First-principles data

Calculations on Cs2 I3 Na1 (space group No. 164) with DFT (PBE) yield a ΔE_f of -1.58 eV per atom.
With DFT (PBE), we obtain for Al1 B1 In2 O6 Zr1 (space group No. 160) a ΔE_f of -2.13 eV per atom.
With DFT (PBE), we obtain for As1 Se2 Te2 Y1 (space group No. 187) (remark: doubtful: it includes the strain energy of another functional's geometry) a ΔE_f of -0.53 eV per atom.
With DFT (PBE), we obtain for Au2 Cs1 Rb1 (space group No. 225) a ΔE_f of -0.31 eV per atom.
Calculations on Cd3 Zr1 (space group No. 221) with PET-OMat-S (machine-learned potential) yield a ΔE_f of -0.10 eV per atom.
With AM05, we obtain for Ga4AsSb3 (space group Amm2) (remark: doubtful: it includes the strain energy of another functional's geometry) a ΔE_f of -0.16 eV per atom.
With r2SCAN meta-GGA, we obtain for C2 Ge5 Pb1 (space group No. 156) (remark: doubtful: it includes the strain energy of another functional's geometry) a ΔE_f of 0.60 eV per atom.
With DFT (PBEsol), we obtain for RuNi2Si6 (space group P-3m1) a ΔE_f of -0.43 eV per atom.
Calculations on Hf1 N3 Zr2 (space group No. 164) with DFT (PBEsol) yield a ΔE_f of -1.98 eV per atom.
With PET-OMAD-S (machine-learned potential), we obtain for palladium monosilicide (space group No. 225) a ΔE_f of -0.17 eV per atom. Measurements on PdSi (Pnma) find a formation enthalpy of -57.8 kJ/mol.
Calculations on Al1 Ga2 In1 Sb4 (space group No. 16) with PET-OMat-S (machine-learned potential) yield a ΔE_f of 0.04 eV per atom.
Calculations on Hf1 Pt1 Si2 (space group No. 47) with DFT (PBEsol) yield a ΔE_f of -0.64 eV per atom.